bixbyite scandium sesquioxide, copper interstitial migration, q = +1
functional: r2SCAN meta-GGA
3D migration energy barrier E_m: 0.15 eV

Mn2TaB4 (Immm), (011)-oriented surface, top layer Mn, then B
functional: r2SCAN meta-GGA
work function: 4.1 eV

SnSr4Se5 (I4), (100)-oriented surface, top layer SnSe, then SrSe, from the bulk band edges
functional: HSE06 hybrid DFT
EA: 2.4 eV

AlSr3O4F (I4/mcm), (100)-oriented surface, top layer Sr, then 2 O, from the bulk band edges
functional: HSE06 hybrid DFT
remark: The ionisation energy lies outside the usual range, so it may be wrong; The electron affinity lies outside the usual range, so it may be wrong
IP: 2.0 eV

RhAsO4 (I41md), (110)-oriented surface, top layer 2 O, then RhAs
functional: r2SCAN meta-GGA
isotropic surface stress f (tensile positive): 2.2 N/m

Tb3Cu3Sb4 (I-43d), Mg on Cu's site, in the growth that favours it most
functional: r2SCAN with HSE06 band edges
remark: further charges may be stable
E_f(q = +1, E_F = E_VBM): 1.73 eV
E_f(q = 0, E_F = E_VBM): 2.30 eV

InAsSe3 (C2/m), nitrogen substituting for selenium, Wyckoff 4i, x = 0.43, y = 0, z = 0.81, growth conditions giving the defect its lowest formation energy
functional: r2SCAN+rVV10 with HSE06 band edges
remark: further charges may be stable
E_f(q = +3, E_F = E_VBM): 2.83 eV
E_f(q = +2, E_F = E_VBM): 2.45 eV
E_f(q = +1, E_F = E_VBM): 2.61 eV
E_f(q = 0, E_F = E_VBM): 2.73 eV
E_f(q = -1, E_F = E_VBM): 3.05 eV

Zn2SrBa3 (P4mm)
functional: r2SCAN+rVV10
net spin moment: 0.0 μB per atom